Computed values

[LDA] Y-doped monoclinic HfO2 (P21/c) with Y on 12.5% of cation sites and charge-compensating vacancies on 3.12% of O sites, epitaxially strained to the (001) plane of the polar phase at -2% biaxial strain, in its own lowest-energy orientation, single Hf28Y4O62 SQS (remark: not checked against measurements): minimum pseudocubic lattice parameter = 4.916 Å, middle pseudocubic lattice parameter = 5.084 Å, longest pseudocubic lattice constant = 5.336 Å
[PBEsol] polar Pca2₁ phase of Hf0.5Zr0.5O2 with 3.12 cat.% Sr and compensating vacancies on 1.56% of O sites, epitaxially strained to the (111) plane of the polar phase at -2% biaxial strain, in its own lowest-energy orientation, single Zr16Hf15SrO63 SQS (remark: not checked against measurements): minimum pseudocubic lattice parameter = 5.008 Å, middle pseudocubic lattice parameter = 5.048 Å, longest pseudocubic lattice constant = 5.207 Å
[LDA] non-polar orthorhombic (Pbcn) HfO2 with N on 1.56% of the anion sites and H on 1.56% of the anion sites, fully relaxed Hf32O62NH supercell (remark: not checked against measurements): minimum pseudocubic lattice parameter = 4.893 Å, middle pseudocubic lattice parameter = 5.145 Å, longest pseudocubic lattice constant = 5.629 Å
[PBEsol] non-polar orthorhombic (Pbcn) Hf0.5Zr0.5O2 with Zn on 3.12% of the cation sites and W on 3.12% of the cation sites, stress-free, one quasi-random Hf15Zr15ZnWO64 cell (remark: not checked against measurements): minimum pseudocubic lattice parameter = 4.932 Å, middle pseudocubic lattice parameter = 5.190 Å, longest pseudocubic lattice constant = 5.690 Å